Simulation summary

compound & space group & functional & volume [Å³/atom] \\
\hline
Ta13Nb2Tl & P4/nmm & r2SCAN & 18.6 \\
F3InMg & Pm-3m & r2SCAN+rVV10 & 13.3 \\
Ba2MgS3 & Pnma & HSEsol & 26.8 \\
B2GdK3O6 & Pnma & r2SCAN & 14.7 \\
Ca2O7SrTi2 & Cmc2_1 & r2SCAN & 12.2 \\
beta-tricadmium tellurate & - & r2SCAN & 13.5 \\
Au2FeMn & I4/mmm & r2SCAN & 15.8 \\
Ca7Ga16S16Se16Te & P2 & r2SCANh & 24.1 \\
CsGa4Pt3 & P4/mmm & r2SCAN+rVV10 & 22.2 \\
Ca3Cu4MgN4 & P-4m2 & r2SCAN & 14.3 \\
Ni7PdGa16S32 & C2/m & r2SCAN+rVV10 & 19.5 \\
F3O6SbTa2 & I222 & r2SCAN & 15.0 \\
PS4Zr3 & R-3m & r2SCAN & 22.6 \\
AcAsS & Pnma & r2SCAN & 26.4 \\
SnSbO4 & Cmmm & r2SCAN+rVV10 & 12.7 \\
As2BCo2Fe2 & I4/m & r2SCAN & 11.9 \\